amorphous SiO<sub>2</sub> surface with an OH density of 4.1 nm⁻², reaction PhCOOH → C7H5O2* + H* (by O-H scission, opening one of the surface's Si-O bonds; PhCOOH = benzoic acid), cell footprint 1.45 nm²; r²SCAN+rVV10 (remark: one patch of a glass that a learned potential made; the slab has a lower form); net Bader charge of the reacting Si atom at the TS 3.35 e; net Bader charge of the reacting H atom at the TS 0.65 e